Relaxed structures from a DFT study of interstitial H near the interface of amorphous Al2O3 on β-Ga2O3(-201)

They can include metastable forms and reference structures, such as a clean host or a free molecule. Learned potentials proposed many of the starting structures, and made any amorphous part.

A periodic cell (Al48Ga60HO162, net moment 1 μB), relaxed in r2SCAN:
271
Lattice="10.5862 0 0 0.3246 10.5813 0 0 0 25.3893" pbc="T T T"
Al 0.464 9.957 0.036
Ga 5.981 8.702 0.117
Ga 3.686 6.68 0.211
Ga 9.882 2.288 0.333
Ga 7.847 0.165 0.425
Ga 1.691 4.269 0.425
O 3.381 4.878 0.82
O 5.454 6.965 0.783
O 7.612 9.102 1.04
O 0.986 2.705 1.079
O 6.206 4.033 1.148
O 0.402 5.546 1.057
O 8.389 6.15 1.146
O 4.771 9.966 1.091
O 9.608 0.502 1.194
O 3.88 1.924 1.23
O 6.651 1.444 1.256
O 2.616 7.72 1.276
O 10.501 8.527 1.31
O 1.853 10.466 1.335
O 8.814 3.399 1.41
Ga 6.461 5.904 2.012
Ga 4.343 3.782 2.083
Ga 2.099 1.634 2.194
Ga 1.044 7.215 2.235
Ga 8.706 8.056 2.186
Ga 3.233 9.287 2.159
Ga 5.097 0.796 2.394
Ga 7.258 2.921 2.468
Ga 9.373 4.979 2.458
Ga 10.865 10.156 2.651
O 4.947 5.323 3.124
O 7.142 7.369 3.149
O 2.762 3.223 3.167
O 9.902 6.743 3.247
O 3.344 0.381 3.283
O 5.498 2.532 3.328
O 7.665 4.65 3.35
O 2.082 6.068 3.421
O 4.3 8.204 3.429
O 1.501 8.871 3.419
O 0.658 1.16 3.538
O 9.278 9.478 3.461
O 6.453 10.258 3.523
O 8.295 1.773 3.589
O 10.513 3.971 3.558
Ga 1.658 4.401 4.045
Ga 3.8 6.508 3.971
Ga 6.012 8.523 4.029
Ga 9.945 2.325 4.124
Ga 7.792 0.104 4.176
H 1.58 1.737 4.989
Ga 3.368 0.352 5.122
Ga 9.754 6.883 5.123
Ga 5.384 2.657 5.187
Ga 7.56 4.776 5.201
Ga 1.378 8.949 5.262
O 4.95 0.957 5.748
O 9.271 5.204 5.72
O 0.854 7.266 5.742
O 2.087 1.616 5.826
O 7.084 3.084 5.75
O 3.08 9.375 5.78
O 4.221 3.834 5.948
O 1.502 4.449 5.925
O 6.41 5.968 5.939
O 3.67 6.59 5.882
O 8.607 8.054 5.944
O 5.871 8.71 5.914
O 7.706 0.261 6.017
O 9.902 2.379 5.991
O 10.799 10.165 6.005
Ga 4.872 5.378 6.948
Ga 8.092 2.029 7.027
Ga 2.697 3.321 7.025
Ga 10.289 4.139 6.974
Ga 1.904 6.24 6.968
Ga 7.066 7.477 6.971
Ga 4.119 8.319 6.982
Ga 9.234 9.562 6.997
Ga 6.286 10.465 7.016
Ga 0.426 1.102 7.085
O 9.307 0.773 8.034
O 6.553 1.437 8.032
O 0.957 2.854 7.969
O 8.749 3.559 8.018
O 3.111 5.022 8.002
O 0.364 5.634 8.008
O 5.297 7.108 7.994
O 2.539 7.762 7.986
O 7.477 9.215 8.009
O 4.729 9.877 7.995
O 1.564 0.049 8.2
O 3.717 2.159 8.154
O 5.9 4.307 8.209
O 8.1 6.406 8.216
O 10.283 8.505 8.224
Ga 3.254 0.486 8.787
Ga 5.392 2.638 8.794
Ga 7.585 4.747 8.816
Ga 9.792 6.828 8.807
Ga 1.391 8.947 8.792
Ga 9.19 0.911 9.898
Ga 0.795 3.043 9.853
Ga 2.982 5.16 9.88
Ga 5.179 7.253 9.865
Ga 7.354 9.359 9.876
O 0.318 1.352 10.398
O 2.502 3.461 10.389
O 4.679 5.583 10.445
O 6.872 7.678 10.437
O 9.047 9.802 10.431
O 3.124 0.642 10.635
O 8.033 2.12 10.642
O 10.219 4.239 10.625
O 4.008 8.444 10.623
O 1.26 9.098 10.646
O 6.187 10.573 10.617
O 5.284 2.769 10.655
O 7.473 4.892 10.682
O 1.825 6.348 10.668
O 9.671 6.988 10.672
Ga 1.355 0.283 11.64
Ga 4.646 9.985 11.638
Ga 6.477 1.53 11.654
Ga 3.533 2.414 11.671
Ga 8.669 3.661 11.665
Ga 5.702 4.53 11.72
Ga 0.261 5.766 11.691
Ga 7.895 6.63 11.724
Ga 2.458 7.878 11.674
Ga 10.09 8.734 11.681
O 1.986 1.814 12.645
O 10.708 10.293 12.639
O 4.734 1.174 12.721
O 6.926 3.298 12.743
O 4.127 3.959 12.673
O 6.328 6.066 12.721
O 8.533 8.172 12.682
O 2.88 9.616 12.677
O 7.52 0.45 12.843
O 9.716 2.584 12.836
O 9.123 5.412 12.78
O 0.691 7.54 12.793
O 5.685 8.913 12.842
O 1.303 4.681 12.853
O 3.465 6.85 12.954
Ga 9.217 0.906 13.358
Ga 0.823 3.006 13.399
Ga 7.37 9.354 13.422
Ga 2.968 5.156 13.464
Ga 5.163 7.273 13.475
Al 2.795 9.739 14.446
Al 4.67 1.216 14.524
Al 6.886 3.386 14.54
Al 9.14 5.498 14.604
Al 0.566 7.647 14.607
O 4.453 10.158 14.948
O 6.298 1.765 15.006
O 8.544 3.877 15.082
O 0.191 5.978 15.119
O 1.297 0.255 15.151
O 9.085 0.991 15.194
O 0.74 2.927 15.228
O 5.666 4.535 15.214
O 2.168 8.242 15.165
O 2.882 5.056 15.273
O 8.014 6.682 15.321
O 5.333 7.379 15.322
O 7.267 9.497 15.263
O 3.527 2.315 15.359
O 9.989 8.762 15.402
Al 6.434 6.075 15.925
Al 1.858 1.725 16.015
Al 7.308 0.679 16.118
Al 4.064 3.903 16.102
Al 9.642 2.739 16.22
Al 5.564 9.06 16.17
Al 10.501 10.362 16.179
Al 1.359 5.162 16.449
Al 8.461 8.302 16.428
Al 2.345 8.316 16.971
O 5.648 0.136 17.066
O 0.11 1.383 17.13
O 7.975 2.259 17.078
O 10.476 4.184 17.189
O 8.727 10.208 17.239
O 1.506 6.789 17.348
O 6.751 8.088 17.342
O 3.952 9.056 17.264
O 2.646 4.175 17.435
O 6.929 5.253 17.4
O 1.04 9.462 17.458
O 2.607 1.043 17.551
O 5.093 3.518 17.668
O 9.311 7.199 17.705
Al 4.096 0.15 17.919
Al 6.974 3.411 18.096
Al 1.08 0.434 18.289
Al 8.209 5.951 18.366
Al 3.81 4.121 18.725
Al 0.327 7.432 18.686
Al 7.797 0.551 18.815
Al 10.216 4.113 18.922
O 8.463 4.262 18.993
Al 6.629 8.282 19.114
O 6.624 1.921 19.173
O 10.705 5.756 19.556
O 2.106 7.915 19.623
O 4.366 0.451 19.668
O 4.177 5.57 19.657
O 7.482 6.816 19.724
O 4.925 8.348 19.712
O 7.546 9.645 19.707
O 9.145 0.698 19.891
O 0.464 2.881 19.861
O 10.301 8.594 19.922
O 1.169 0.179 19.959
O 3.488 2.947 20.006
Al 3.61 7.183 20.11
Al 5.212 2.072 20.278
Al 1.939 3.078 20.821
Al 4.412 9.72 20.795
Al 10.53 1.283 20.902
Al 1.232 9.11 20.851
Al 9.057 9.616 20.863
O 5.817 3.729 20.966
Al 5.035 5.309 21.335
Al 0.331 5.836 21.303
Al 7.99 6.508 21.396
O 1.668 4.672 21.667
O 9.246 5.252 21.839
O 4.089 6.869 21.797
O 2.915 9.436 21.77
O 8.647 8.045 21.924
O 10.602 10.249 21.924
O 5.397 1.483 21.976
O 1.573 1.833 21.955
O 0.909 7.341 22
O 6.411 6.249 22.078
O 5.546 9.324 22.081
O 9.498 2.22 22.237
O 8.147 10.557 22.323
Al 6.161 0.077 22.742
Al 5.61 3.146 22.757
O 4.295 4.42 22.764
Al 5.484 7.652 22.825
Al 8.895 3.748 22.891
Al 9.265 0.658 23.214
Al 2.654 4.775 23.165
O 7.197 3.713 23.485
Al 3.104 9.422 23.558
Al 1.74 1.733 23.677
Al 0.982 7.388 23.734
Al 8.628 8.312 23.671
O 6.922 7.976 23.991
O 3.054 0.543 24.102
O 2.067 3.42 24.146
O 2.191 6.143 24.213
O 9.867 7.061 24.234
O 4.268 8.167 24.184
O 1.528 8.969 24.27
O 0.241 1.042 24.363
O 5.273 2.433 24.405
O 9.756 4.155 24.407
O 9.416 9.746 24.413
O 6.198 10.51 24.495
O 8.263 1.685 24.679
Al 4.493 0.985 25.134
Al 6.823 2.896 25.137
Al 9.586 5.675 25.285

A periodic cell (Al48Ga60HO162, charge +1), relaxed in r2SCAN:
271
Lattice="10.5862 0 0 0.3246 10.5813 0 0 0 25.3893" pbc="T T T"
Al 0.448 9.947 0.014
Ga 5.96 8.681 0.121
Ga 3.66 6.669 0.196
Ga 9.86 2.265 0.324
Ga 7.816 0.146 0.408
Ga 1.662 4.254 0.38
O 3.343 4.871 0.822
O 5.424 6.947 0.794
O 7.587 9.086 1.048
O 0.958 2.699 1.073
O 0.382 5.534 1.061
O 8.369 6.142 1.143
O 4.755 9.937 1.119
O 9.582 0.482 1.179
O 3.871 1.901 1.22
O 6.157 4.029 1.171
O 6.633 1.425 1.275
O 8.722 3.388 1.341
O 2.597 7.704 1.274
O 10.468 8.508 1.305
O 1.838 10.437 1.314
Ga 4.328 3.757 2.042
Ga 6.408 5.888 2.028
Ga 2.065 1.591 2.181
Ga 1.011 7.209 2.199
Ga 8.672 8.033 2.184
Ga 3.208 9.272 2.161
Ga 5.058 0.779 2.406
Ga 9.304 4.961 2.428
Ga 7.227 2.887 2.479
Ga 10.83 10.126 2.626
O 2.753 3.197 3.11
O 4.9 5.298 3.146
O 7.104 7.351 3.156
O 3.303 0.388 3.299
O 5.476 2.516 3.345
O 9.876 6.715 3.253
O 7.629 4.631 3.351
O 2.043 6.081 3.414
O 4.263 8.183 3.447
O 1.474 8.842 3.404
O 0.623 1.095 3.492
O 10.443 3.919 3.481
O 9.251 9.449 3.458
O 6.431 10.251 3.529
O 8.293 1.764 3.597
Ga 1.592 4.388 3.808
Ga 3.764 6.49 3.974
Ga 5.973 8.525 4.012
Ga 7.776 0.092 4.149
Ga 9.97 2.261 4.126
Ga 3.199 0.516 5.149
Ga 9.773 6.861 5.124
Ga 5.373 2.641 5.201
Ga 7.558 4.759 5.199
Ga 1.394 8.936 5.239
H 1.475 3.147 5.605
O 4.889 0.955 5.745
O 1.421 4.152 5.71
O 9.276 5.179 5.709
O 0.894 7.229 5.732
O 7.074 3.075 5.758
O 3.072 9.433 5.77
O 6.414 5.956 5.944
O 3.635 6.58 5.896
O 5.872 8.695 5.904
O 7.7 0.246 5.995
O 2.085 1.731 6.009
O 9.875 2.368 5.991
O 4.226 3.815 6.01
O 8.635 8.034 5.951
O 10.817 10.144 5.997
Ga 4.138 8.366 6.947
Ga 0.505 1.108 7.016
Ga 8.116 2.006 7.004
Ga 10.246 4.122 7.002
Ga 4.878 5.377 6.953
Ga 7.076 7.478 6.963
Ga 9.247 9.57 6.989
Ga 6.278 10.473 6.976
Ga 1.939 6.354 7.062
Ga 2.795 3.215 7.163
O 0.372 5.654 7.929
O 9.344 0.769 8.008
O 6.588 1.418 8.018
O 0.952 2.925 7.995
O 8.731 3.553 8.024
O 3.059 5.017 7.988
O 5.283 7.104 7.977
O 2.572 7.833 8.017
O 7.483 9.212 7.988
O 4.756 9.87 8
O 1.579 0.075 8.23
O 5.903 4.303 8.224
O 8.116 6.398 8.198
O 10.308 8.497 8.203
O 3.8 2.133 8.287
Ga 3.283 0.452 8.819
Ga 5.484 2.618 8.843
Ga 7.583 4.757 8.822
Ga 9.799 6.833 8.796
Ga 1.381 8.995 8.81
Ga 9.196 0.916 9.874
Ga 0.791 3.044 9.876
Ga 2.982 5.151 9.9
Ga 5.172 7.259 9.854
Ga 7.351 9.368 9.86
O 0.318 1.352 10.4
O 2.508 3.454 10.389
O 4.682 5.581 10.422
O 6.873 7.679 10.404
O 9.052 9.802 10.399
O 5.862 0 10.605
O 8.035 2.122 10.624
O 10.214 4.255 10.608
O 1.818 6.356 10.641
O 9.676 6.99 10.65
O 4.007 8.45 10.616
O 3.127 0.63 10.655
O 5.313 2.776 10.682
O 7.476 4.896 10.677
O 1.257 9.102 10.652
Ga 1.356 0.286 11.655
Ga 6.491 1.528 11.672
Ga 3.541 2.409 11.682
Ga 8.671 3.664 11.666
Ga 5.705 4.531 11.725
Ga 0.257 5.776 11.695
Ga 7.889 6.635 11.711
Ga 2.458 7.88 11.674
Ga 10.086 8.743 11.674
Ga 4.651 9.984 11.652
O 1.987 1.82 12.641
O 10.705 10.293 12.633
O 4.74 1.17 12.724
O 6.941 3.3 12.744
O 4.126 3.965 12.662
O 6.323 6.074 12.699
O 8.53 8.176 12.655
O 2.879 9.608 12.679
O 7.534 0.44 12.831
O 9.726 2.582 12.819
O 1.31 4.68 12.831
O 9.123 5.418 12.767
O 0.689 7.536 12.782
O 5.697 8.905 12.828
O 3.469 6.842 12.935
Ga 9.224 0.91 13.362
Ga 0.825 3.012 13.404
Ga 7.376 9.35 13.427
Ga 2.968 5.156 13.468
Ga 5.161 7.273 13.475
Al 4.673 1.209 14.533
Al 6.891 3.384 14.546
Al 2.796 9.734 14.452
Al 9.139 5.498 14.6
Al 0.566 7.644 14.607
O 4.457 10.148 14.939
O 6.303 1.759 14.996
O 1.299 0.256 15.142
O 8.552 3.875 15.07
O 0.193 5.972 15.105
O 9.088 0.99 15.19
O 0.743 2.929 15.225
O 5.667 4.535 15.204
O 2.17 8.235 15.162
O 2.882 5.053 15.27
O 8.01 6.683 15.305
O 5.33 7.375 15.314
O 7.267 9.494 15.259
O 3.528 2.312 15.354
O 9.987 8.76 15.392
Al 6.434 6.076 15.925
Al 1.858 1.722 16.016
Al 7.307 0.68 16.121
Al 4.066 3.899 16.101
Al 9.641 2.737 16.219
Al 5.561 9.056 16.171
Al 10.5 10.358 16.177
Al 1.357 5.154 16.449
Al 8.46 8.299 16.427
Al 2.344 8.309 16.973
O 5.644 0.135 17.059
O 0.112 1.381 17.124
O 7.971 2.261 17.064
O 10.472 4.18 17.184
O 8.724 10.204 17.235
O 1.501 6.782 17.34
O 6.745 8.079 17.334
O 3.952 9.053 17.261
O 2.646 4.167 17.43
O 6.935 5.244 17.39
O 1.04 9.46 17.449
O 2.608 1.039 17.549
O 5.094 3.515 17.662
O 9.308 7.191 17.696
Al 4.096 0.146 17.923
Al 6.973 3.403 18.094
Al 1.08 0.429 18.286
Al 8.213 5.938 18.361
Al 3.81 4.111 18.722
Al 0.322 7.418 18.682
Al 7.787 0.535 18.82
Al 10.213 4.098 18.917
O 8.461 4.249 18.989
Al 6.622 8.264 19.11
O 6.62 1.911 19.169
O 10.699 5.743 19.547
O 2.103 7.903 19.614
O 4.368 0.44 19.673
O 4.177 5.557 19.659
O 7.479 6.8 19.716
O 4.921 8.333 19.717
O 7.538 9.628 19.704
O 9.137 0.683 19.891
O 0.462 2.864 19.852
O 10.296 8.579 19.917
O 1.163 0.165 19.954
O 3.492 2.935 20.003
Al 3.604 7.169 20.111
Al 5.215 2.062 20.285
Al 1.938 3.059 20.81
Al 1.226 9.097 20.843
Al 4.404 9.706 20.795
Al 10.524 1.269 20.896
Al 9.051 9.598 20.858
O 5.824 3.717 20.975
Al 5.034 5.295 21.334
Al 0.329 5.819 21.292
Al 7.986 6.491 21.387
O 1.667 4.655 21.655
O 9.245 5.239 21.834
O 4.079 6.853 21.802
O 2.905 9.42 21.768
O 1.567 1.815 21.945
O 8.638 8.029 21.918
O 10.593 10.234 21.921
O 5.398 1.478 21.988
O 0.905 7.323 21.99
O 6.407 6.24 22.073
O 5.527 9.315 22.096
O 9.491 2.207 22.235
O 8.135 10.535 22.323
Al 6.152 0.065 22.748
Al 5.622 3.142 22.766
O 4.3 4.412 22.772
Al 5.476 7.635 22.822
Al 8.9 3.74 22.886
Al 2.654 4.762 23.148
Al 9.252 0.643 23.204
O 7.209 3.723 23.501
Al 3.098 9.407 23.553
Al 1.734 1.711 23.664
Al 0.968 7.374 23.72
Al 8.612 8.301 23.66
O 6.908 7.96 23.998
O 3.055 0.529 24.099
O 2.069 3.4 24.128
O 2.169 6.119 24.211
O 9.856 7.052 24.229
O 4.254 8.145 24.192
O 1.519 8.951 24.264
O 0.233 1.027 24.357
O 5.295 2.431 24.417
O 9.773 4.147 24.404
O 9.401 9.729 24.408
O 6.192 10.495 24.51
O 8.248 1.662 24.668
Al 4.495 0.988 25.125
Al 6.847 2.905 25.152
Al 9.572 5.669 25.273

A periodic cell (Al48Ga60HO162, charge +1), relaxed in r2SCAN:
271
Lattice="10.5862 0 0 0.3246 10.5813 0 0 0 25.3893" pbc="T T T"
Al 0.463 9.957 0.032
Ga 5.982 8.698 0.115
Ga 3.684 6.68 0.206
Ga 9.883 2.292 0.329
Ga 7.848 0.161 0.425
Ga 1.69 4.272 0.415
O 3.376 4.88 0.834
O 5.451 6.964 0.795
O 0.986 2.712 1.088
O 0.396 5.545 1.069
O 7.607 9.102 1.052
O 4.771 9.961 1.103
O 9.61 0.5 1.201
O 3.88 1.923 1.236
O 6.206 4.03 1.155
O 8.386 6.148 1.156
O 6.65 1.437 1.271
O 2.619 7.713 1.29
O 10.499 8.522 1.32
O 1.855 10.464 1.344
O 8.823 3.393 1.43
Ga 6.461 5.901 2.013
Ga 4.342 3.779 2.083
Ga 2.099 1.633 2.19
Ga 1.042 7.21 2.233
Ga 8.706 8.052 2.186
Ga 3.234 9.285 2.158
Ga 5.099 0.791 2.392
Ga 7.259 2.916 2.466
Ga 9.376 4.974 2.458
Ga 10.865 10.152 2.647
O 4.947 5.318 3.134
O 2.765 3.216 3.181
O 7.144 7.364 3.16
O 3.344 0.38 3.289
O 5.497 2.53 3.333
O 9.901 6.738 3.254
O 7.666 4.647 3.356
O 2.079 6.065 3.43
O 4.299 8.203 3.438
O 1.499 8.869 3.425
O 0.66 1.158 3.547
O 9.281 9.474 3.469
O 6.451 10.258 3.533
O 8.293 1.771 3.6
O 10.512 3.971 3.57
Ga 1.658 4.396 4.041
Ga 3.798 6.506 3.963
Ga 6.012 8.522 4.023
Ga 9.944 2.322 4.116
Ga 7.792 0.1 4.171
H 1.572 1.712 4.981
Ga 3.369 0.348 5.122
Ga 9.755 6.879 5.123
Ga 5.384 2.653 5.186
Ga 7.56 4.773 5.2
Ga 1.378 8.945 5.263
O 4.947 0.956 5.747
O 9.269 5.202 5.719
O 0.854 7.263 5.74
O 2.083 1.609 5.82
O 7.082 3.082 5.75
O 3.08 9.373 5.778
O 4.222 3.829 5.948
O 1.505 4.443 5.92
O 6.411 5.963 5.939
O 3.67 6.584 5.876
O 8.608 8.049 5.943
O 5.872 8.704 5.909
O 7.706 0.256 6.014
O 9.904 2.375 5.986
O 10.8 10.16 6.005
Ga 4.872 5.375 6.946
Ga 8.093 2.024 7.021
Ga 2.697 3.318 7.023
Ga 10.289 4.133 6.967
Ga 1.905 6.236 6.961
Ga 7.066 7.473 6.97
Ga 4.12 8.315 6.975
Ga 9.233 9.559 6.996
Ga 6.287 10.461 7.009
Ga 0.426 1.099 7.082
O 9.307 0.772 8.026
O 6.551 1.436 8.02
O 0.958 2.851 7.961
O 8.748 3.556 8.005
O 3.111 5.02 7.995
O 0.363 5.63 7.995
O 5.295 7.105 7.987
O 2.537 7.761 7.972
O 7.476 9.212 8.003
O 4.727 9.876 7.982
O 3.719 2.152 8.141
O 1.568 0.042 8.186
O 5.903 4.3 8.197
O 8.103 6.398 8.204
O 10.287 8.497 8.211
Ga 3.255 0.482 8.779
Ga 5.392 2.634 8.786
Ga 7.586 4.742 8.809
Ga 9.793 6.823 8.799
Ga 1.392 8.944 8.784
Ga 9.19 0.908 9.896
Ga 0.796 3.038 9.851
Ga 2.984 5.157 9.878
Ga 5.179 7.25 9.862
Ga 7.354 9.356 9.875
O 0.322 1.344 10.375
O 2.507 3.454 10.366
O 4.683 5.576 10.423
O 6.876 7.67 10.415
O 9.052 9.794 10.408
O 3.126 0.637 10.62
O 8.03 2.119 10.623
O 5.284 2.764 10.64
O 10.218 4.237 10.604
O 1.824 6.348 10.649
O 4.006 8.444 10.605
O 1.263 9.094 10.631
O 6.185 10.571 10.599
O 7.475 4.886 10.667
O 9.674 6.983 10.656
Ga 1.355 0.28 11.632
Ga 6.478 1.528 11.648
Ga 4.646 9.982 11.632
Ga 3.534 2.411 11.662
Ga 8.669 3.658 11.658
Ga 5.702 4.527 11.712
Ga 0.261 5.763 11.683
Ga 7.895 6.627 11.715
Ga 2.458 7.875 11.666
Ga 10.09 8.731 11.672
O 1.983 1.815 12.621
O 10.705 10.293 12.617
O 4.734 1.17 12.706
O 6.926 3.293 12.728
O 4.124 3.959 12.651
O 6.325 6.066 12.698
O 8.531 8.172 12.661
O 2.88 9.613 12.663
O 7.526 0.441 12.82
O 9.722 2.575 12.813
O 1.308 4.674 12.83
O 9.124 5.408 12.762
O 0.691 7.537 12.779
O 5.692 8.905 12.82
O 3.47 6.842 12.934
Ga 9.218 0.903 13.354
Ga 0.823 3.004 13.393
Ga 7.371 9.351 13.419
Ga 2.968 5.152 13.458
Ga 5.163 7.271 13.469
Al 2.796 9.735 14.438
Al 4.671 1.21 14.517
Al 6.888 3.381 14.533
Al 9.141 5.495 14.595
Al 0.567 7.644 14.601
O 4.457 10.149 14.929
O 6.301 1.758 14.987
O 1.299 0.254 15.135
O 8.549 3.872 15.061
O 0.194 5.972 15.103
O 9.086 0.986 15.184
O 0.74 2.924 15.216
O 5.668 4.532 15.2
O 2.171 8.237 15.154
O 3.527 2.312 15.345
O 2.883 5.052 15.262
O 8.014 6.679 15.305
O 5.335 7.375 15.31
O 7.268 9.493 15.254
O 9.989 8.759 15.391
Al 6.436 6.071 15.918
Al 1.858 1.72 16.007
Al 7.306 0.679 16.115
Al 4.066 3.898 16.096
Al 9.642 2.737 16.213
Al 5.564 9.056 16.165
Al 10.5 10.358 16.174
Al 1.36 5.158 16.444
Al 8.461 8.298 16.424
Al 2.345 8.313 16.963
O 5.645 0.136 17.053
O 0.112 1.38 17.119
O 7.972 2.263 17.059
O 10.476 4.181 17.181
O 8.725 10.207 17.233
O 1.505 6.786 17.338
O 6.75 8.084 17.334
O 3.953 9.054 17.254
O 2.648 4.173 17.425
O 6.934 5.248 17.388
O 1.042 9.461 17.448
O 2.609 1.041 17.542
O 5.095 3.516 17.659
O 9.31 7.194 17.697
Al 4.097 0.147 17.915
Al 6.975 3.406 18.088
Al 1.082 0.432 18.282
Al 8.211 5.944 18.36
Al 3.812 4.117 18.719
Al 0.326 7.425 18.682
Al 7.793 0.54 18.817
Al 10.216 4.106 18.915
O 8.463 4.255 18.986
Al 6.627 8.272 19.109
O 6.624 1.915 19.165
O 10.703 5.75 19.552
O 2.105 7.909 19.62
O 4.368 0.444 19.665
O 4.178 5.563 19.657
O 7.481 6.806 19.718
O 4.925 8.341 19.713
O 7.543 9.635 19.707
O 9.139 0.69 19.896
O 0.462 2.874 19.857
O 10.301 8.587 19.92
O 1.165 0.175 19.953
O 3.49 2.941 19.999
Al 3.609 7.176 20.109
Al 5.214 2.065 20.274
Al 1.94 3.071 20.813
Al 1.232 9.106 20.844
Al 4.41 9.713 20.792
Al 10.529 1.278 20.897
Al 9.057 9.605 20.859
O 5.818 3.722 20.967
Al 5.035 5.302 21.332
Al 0.331 5.829 21.298
Al 7.989 6.499 21.391
O 1.667 4.665 21.664
O 9.247 5.245 21.843
O 4.086 6.862 21.8
O 2.911 9.431 21.769
O 8.647 8.036 21.92
O 10.602 10.243 21.926
O 5.399 1.478 21.977
O 1.572 1.828 21.952
O 0.91 7.33 22.002
O 6.411 6.244 22.077
O 5.536 9.319 22.09
O 9.497 2.215 22.243
O 8.145 10.541 22.334
Al 6.157 0.07 22.744
Al 5.61 3.142 22.753
O 4.296 4.417 22.767
Al 5.483 7.643 22.822
Al 8.895 3.745 22.891
Al 9.266 0.65 23.209
Al 2.654 4.771 23.158
O 7.197 3.711 23.488
Al 3.104 9.415 23.554
Al 1.739 1.729 23.671
Al 0.979 7.383 23.733
Al 8.626 8.314 23.663
O 6.921 7.973 23.995
O 3.051 0.537 24.106
O 2.066 3.417 24.146
O 2.186 6.132 24.225
O 9.865 7.061 24.24
O 4.264 8.155 24.193
O 1.529 8.962 24.277
O 0.241 1.042 24.369
O 5.27 2.431 24.408
O 9.752 4.149 24.421
O 9.414 9.744 24.421
O 6.195 10.507 24.503
O 8.26 1.687 24.693
Al 4.488 0.985 25.13
Al 6.821 2.896 25.131
Al 9.581 5.677 25.286
